## Ag2CdSiSeS3 in Cm
PBEsol, with HSE06's band energies results
share of electron resistivity from LA and TA phonon scattering (nearest 5%): 5 %
electron transport lifetime τ$_{tr}$: 41 fs
electron mobility along the highest-mobility axis (full matrix elements): 340 cm² V⁻¹ s⁻¹
magnitude of the Seebeck coefficient at an electron concentration of 10¹⁸ cm⁻³ in that model: 270 μV K⁻¹
electron density-of-states effective mass (HSE06): 0.21 mₑ
n-type weighted mobility μ$_n$(m$_d$*/m$_0$)^(3/2): 31 cm² V⁻¹ s⁻¹

## DyAlO$_3$ in Pnma, orthorhombic
PBEsol, with HSE06's band energies results
share of electron resistivity from LA and TA phonon scattering (nearest 5%): 5 %
electron transport lifetime τ$_{tr}$: 6 fs
electron mobility along the highest-mobility axis (full matrix elements): 11 cm² V⁻¹ s⁻¹
magnitude of the Seebeck coefficient at an electron concentration of 10¹⁸ cm⁻³ in that model: 560 μV K⁻¹
electron density-of-states effective mass (HSE06): 2.87 mₑ
acoustic scattering fraction of the p-type resistivity ρ$_{ac}$/ρ (nearest 5%): 10 %